MgScNi in P-62m, (10-10) surface, 12.1 Å film
functional: GGA-PBEsol
density of states N(E) averaged over approximately EF ± 0.2 eV: 0.854 states/eV per atom

AuCu2Sn4, (0001) surface slab, ~9 Å thick, indexed on the ordered crystal's axes, outermost Sn replaced by Pb
functional: GGA-PBEsol
avg. NN distance rNN: 2.674 Å
thickness between the outermost atoms: 7.498 Å
separation between a replacement atom and the closest atom in the rest of the thin film: 2.770 Å

orthorhombic Au8CuSn2 in #71, neutral C_i center, supercell of 33 atoms
functional: r2SCAN meta-GGA
density of states N(E) averaged over approximately EF ± 0.4 eV: 0.292 states/eV per atom

KAgHfS3 in Cmcm
functional: GGA-PBEsol
formation energy from the elements: -1.18 eV atom⁻¹

double perovskite Sr2LuBiO6, (010) slab, t_film = 11.9 Å
functional: HSE06 hybrid DFT
avg. NN distance rNN: 2.142 Å
slab thickness between the outermost nuclei: 10.90 Å
separation of the closest pair of atoms: 1.988 Å

tetragonal Ag10Zn2AsP in #139
functional: DFT-LDA
density of states N(E) averaged over approximately EF ± 0.4 eV: 0.324 states/eV per atom

tetragonal ZnInAlTe4 in #82, Ga_Al center, substituted fraction x = 1/5
functional: HSE06 hybrid DFT
calculated widest band gap in the vicinity of the Fermi level: 1.918 eV
calculated energy of the lowest unoccupied state relative to the highest occupied state: 1.918 eV

monoclinic InGa4N5 in #8, neutral V_Ga center (site 1 of 4), supercell of 30 atoms
functional: PBEsol+D3(BJ)
net magnetic moment of the simulation cell (spin only): 2.998 μ_B
maximum spin magnetic moment on a single atom: 0.249 μ_B

rutile iridium(IV) oxide, (100) slab, t_film = 9.0 Å
functional: DFT-LDA
remark: doubtful: the cells may differ in a second way, such as a distortion that only some of them made, so their differences needn't come from the stated change
density of states N(E) averaged over approximately EF ± 0.2 eV: 0.716 states/eV per atom

monoclinic Ga5As2Sb3 in #8, neutral V_Ga center (site 2 of 5), pure-element reservoirs, 30-atom supercell
functional: GGA-PBEsol
remark: doubtful: it relaxed to a cell whose proportions differ from the given one's by over 8%
defect formation enthalpy ΔHf: 2.56 eV

L12 trinickel aluminide
functional: r2SCAN meta-GGA
density of states N(E) averaged over approximately EF ± 0.4 eV: 0.609 states/eV per atom
spin polarization near EF: -50.91 %
GH: 102.1 GPa
Hill-averaged Young's modulus: 262.1 GPa
c11: 276.3 GPa
c12: 165.8 GPa
lab value: shear modulus = 77.8 GPa (L1_2), Young's modulus = 201 GPa (γ', polycrystalline average), C11 = 230 GPa, C12 = 149 GPa (L1_2, extrapolated to 0 K)

MgZr3Pt2PdAl2 in Amm2, (110) surface, 6.9 Å film
functional: r2SCAN meta-GGA
WF: 3.61 eV

monoclinic K2InGaS4 in #7
functional: GGA-PBEsol
formation energy from the elements: -0.97 eV atom⁻¹

monoclinic HfNb2C2 in #12, Zr_Hf center, substituted fraction x = 1/7
functional: MACE-MPA-0 (machine-learned potential)
substitution energy E_sub: 0.16 eV

IrSn2 in Fm-3m, Ag substituting for Sn, 1 in 16
functional: HSE12
density of states N(E) averaged over approximately EF ± 0.4 eV: 0.383 states/eV per atom

tetragonal CaCo4P2 in #136, Y_Ca center, substituted fraction x = 1/4
functional: DFT-LDA
density of states N(E) averaged over approximately EF ± 0.4 eV: 1.012 states/eV per atom